At the HSE06 ΔSCF on r2SCAN+rVV10 geometries level, a surface Zr atom (bonded to 6 O, and to Si of the adsorbate; 0.9 Å below the adsorbate-free surface's top heavy atom) beside reacted Si2H6 (split into SiH3 (on O) and SiH3 (on Zr)) on bare monoclinic ZrO2(-111) (coverage 0.75 per nm²) (remark: its lab check passed, but had no case like this; its calibration, in a metal, may not carry over; other products may be lower; less sure for a transition metal in a compound) shows a Zr 3d5/2 core-electron binding energy (CEBE) from the adsorbate-free substrate's vacuum level on a scale anchored to one measured line of 186.30 eV.